Calculated properties

[r2SCAN meta-GGA] Mg2Pb3S3Se2 (R-3m), -1% biaxial strain in the (10-10) plane: minimum optical phonon frequency ω_min at the Γ point (imaginary modes negative) = 34.53 cm-1
[HSE06 hybrid DFT] tetragonal GaNiRu2 (P4/mmm, #123): single-crystal elastic constant C13 = 216.1 GPa, single-crystal elastic constant C33 = 355.1 GPa, single-crystal elastic constant C44 = 186.0 GPa, Poisson's ratio (Voigt–Reuss–Hill average) = 0.283, longitudinal wave velocity of the polycrystalline aggregate = 6.315 km/s, transverse wave speed cT in a polycrystalline solid = 3.471 km/s